DFT results

formula; space group; functional; remark; result
SrCuPS4; I-4; r2SCAN and r2SCAN+rVV10; signs depend on the cell's orientation; "electronic contribution to the electro-optic coefficient r51 5.36 pm/V; electronic contribution to the electro-optic coefficient r13 4.59 pm/V; electronic contribution to the electro-optic coefficient r41 2.07 pm/V; electronic contribution to the electro-optic coefficient r63 1.78 pm/V"
ordered CuIn0.5Al0.5SeS; P1, No. 1; DFT (r2SCAN); signs depend on the cell's orientation; "electronic contribution to the electro-optic coefficient r41 0.40 pm/V; electronic contribution to the electro-optic coefficient r52 0.39 pm/V; electronic contribution to the electro-optic coefficient r63 0.40 pm/V; electronic contribution to the electro-optic coefficient r51 -1.40 pm/V; electronic contribution to the electro-optic coefficient r11 -1.17 pm/V; electronic contribution to the electro-optic coefficient r13 -1.39 pm/V"